Calculated properties

- theta-Al₂Cu(101) surface, 9.4 Å film: vdW-DF-cx work function 4.40 eV
- sudburyite (PdSb) (No. 194), cadmium on the antimony site, 1 in 16: DFT-PBE (remark: doubtful: it includes the strain energy of another functional's geometry) substitution energy -0.03 eV
- Mg₂ZnO₃ (No. 139): DFT (LDA) (remark: doubtful: it includes the strain energy of another functional's geometry) energy of formation -2.42 eV/atom
- PtNiGeSi (Pmn21): DFT-PBEsol volume 14.1 Å³/atom
- InGaS₂ (No. 160): PET-OMat-S+D3(BJ) (machine-learned potential) bulk modulus 31 GPa
- Ba₂ZrTiO₆ (No. 123): DFT-PBE volume 14.0 Å³/atom
- BiSbO₄(010) surface (No. 65), 7.4 Å film: PBE+D4 ionization energy 6.29 eV
- H₂CdO₂, 2D sheet: PBE+D3(BJ) electron affinity 1.72 eV
- Ga₂GeSiO₇ (No. 8): DFT-r2SCAN energy of formation -2.21 eV/atom
- TiO₂, film, in (110) orientation,, about 13 Å thick, with S for the outermost O: DFT (LDA) work function 5.99 eV
- trirutile-type MgBi₂O₆(100) surface, 4.9 Å film: DFT (LDA) ionization energy 8.06 eV
- TaWS2Se2 (P-6m2), Bi substituting for Se, 1 in 8: PET-OMAD-S (machine-learned potential) (remark: doubtful: it includes the strain energy of another functional's geometry) substitution energy 1.92 eV